Calculated properties

- intermetallic BaPt2Li4 in I4/mmm, No. 139: DFT (r2SCAN) crystal density 7.509 g/cc, average nearest-neighbor distance ⟨d_NN⟩ 2.684 Å, a-axis length 6.595 Å, c-axis length 5.646 Å, mean Li-site bond distance (CN = 11) 2.893 Å
- nickel magnesium antimonide (Ni4MgSb) in C2/m, No. 12: hybrid DFT (HSE06) lowest zone-centre optic mode frequency (negative when imaginary) -37.58 cm-1